NZn3Zr3 in Fd-3m, Sn_Zn (6-fold site), 1-in-12 replacement
functional: vdW-DF-cx
density of states within about 0.4 eV of the Fermi level: 0.629 states/eV per atom

(100)-oriented FeLiN surface in Pmn21, 5.7 Å thick film
functional: GGA-PBEsol
surface energy: 1.86 J/m²

(110)-oriented Ge2Se2SnTe surface in Cmc21, 17.1 Å thick film
functional: HSE
ionization potential: 4.64 eV

BaMgAg2In in I-4m2, (100) surface, 4.5 Å film
functional: GAM
computed band gap: 0.00 eV

In3AlP4 in R-3m, (11-20) surface, 5.7 Å film
functional: GGA-PBEsol
work function: 4.73 eV

Ge3Ti2Zn in Amm2
functional: r2SCAN+D3(BJ)
formation energy: -0.44 eV per atom

AgO2Sr in C2/m
functional: rSCAN
remark: doubtful
hole mass (harmonic mean over directions): 0.788 m_e

(100)-oriented Cu3Zr4 surface in I4/mmm, 8.0 Å thick film
functional: EAM (force field)
surface energy: 1.43 J/m²

Mn5FeCo6 in Cmmm, (010) surface, 11.9 Å film
functional: HSE
computed band gap: 0.00 eV

(100)-oriented HfNZr2 surface in Cmc21, 8.0 Å thick film
functional: r2SCAN+SOC
work function: 3.07 eV

In4NiPt2 in R-3m
functional: PET-OMat-S (machine-learned potential)
elastic constant C44: 33.68 GPa
Poisson's ratio (Hill average): 0.388
longitudinal speed of sound in a polycrystal: 3.384 km/s
transverse speed of sound in a polycrystal: 1.449 km/s
elastic Debye temperature: 176.7 K

LiNbO3-type ZnGeO3 in R3c, Au substituting for Zn, 1 in 8
functional: r²SCAN
net spin moment of the cell: 1 μB
largest spin moment on one atom: 0.511 μB

TaWS2Se2 in R3m, neutral S vacancy (next to 3 W), 24-atom cell, from the pure elements
functional: HSE
remark: doubtful: it includes the strain energy of another functional's geometry
formation energy: 3.72 eV

(110)-oriented HfMoNiTi surface in P4mm, 11.2 Å thick film
functional: optPBE-vdW
work function: 4.35 eV

C4O3Zr8 in C2/m, neutral V_Zr (next to 3 C and 2 O), 30-atom cell, chemical potentials of the pure elements
functional: PET-MAD-S 1.6 (machine-learned potential)
formation energy: 3.79 eV

(110)-oriented AlLa3Zn2 surface in P4/mmm, 13.0 Å thick film
functional: optB88-vdW
density of states within about 0.2 eV of the Fermi level: 0.865 states/eV per atom

Pb4Se3Sr2Te3 in C2/m
functional: r²SCAN
hole mass (harmonic mean over directions): 0.246 m_e
energy of mixing from SrPb2Te3 and SrPb2Se3 in the P-3m1 structure: 22.66 meV/atom

AsGa3P2 in Pmn21, neutral V_Ga (next to 1 As and 3 P), 24-atom cell, chemical potentials of the pure elements
functional: r²SCAN
formation energy: 4.43 eV

FeCoSi in Pnma, (010) surface, 3.7 Å film
functional: MACE-MPA-0 (machine-learned potential)
surface energy: 2.20 J/m²

(100)-oriented Hg5Mn2 surface in P4/mbm, 9.7 Å thick film
functional: HSE
computed band gap: 0.00 eV

Zr2ZnN in R-3m, (11-20) surface, 8.1 Å film
functional: HISS+SOC
computed band gap: 0.00 eV

(100)-oriented EuGeLi2S4 surface in I-42m, 16.2 Å thick film
functional: HISS
computed band gap: 2.43 eV
expt.: bulk EuGeLi2S4 (tetragonal, I-42m): band gap 2.54 eV

NbO14Sr4Ta3 in Amm2
functional: r²SCAN
mean electron effective mass: 0.70 electron masses

GeSY in P4/nmm
functional: PET-OMAD-S (machine-learned potential)
shear modulus (Hill average): 53.48 GPa
Young's modulus (Hill average): 132.0 GPa
elastic constant C11: 169.8 GPa
elastic constant C12: 64.18 GPa
elastic constant C13: 39.19 GPa
elastic constant C33: 131.2 GPa